Formula & Case & Functional & Remark & Desorption energy (E$_{des}$) of the etch product [eV] \\
\hline
a-HfO$_2$ surface, F surface density 6.7 nm⁻² & reaction HfCl2* + 2 F* → Hf vacancy + HfF2Cl2(g) at a top Hf atom (originally bonded to 5 F and 1 O), lateral cell area of 1.19 nm² & RPBE//r2SCAN+rVV10 & not checked against measurements; a state may be metastable; one patch of a glass that a learned potential made; the surface is metastable, as it has a lower form & 1.17 \\
fluorinated α-Al2O3(0001), with 15.3 F per nm² & reaction AlBr2* + F* → Al vacancy + AlFBr2(g) at a top Al atom (originally bonded to 3 O and 3 F), 1.37 nm² cell & HSE06-D3(BJ)//r2SCAN+rVV10 & not checked against measurements; a state may be metastable & 2.21 \\
(11$\bar{2}$0) facet of α-AlF$_3$ & reaction AlCl2* + F* → Al vacancy + AlFCl2(g) at a top Al atom (originally bonded to 5 F), lateral cell area of 1.39 nm² & ωB97M-V//r2SCAN+rVV10 & not checked against measurements; a state may be metastable & 3.49 \\